Simulation summary

Crystal; Space group; Functional; Ir orbital magnetic moment (spin quantization axis along a) [μ_B]
BaRhIrCu; R3m; r²SCAN + SOC; 0.204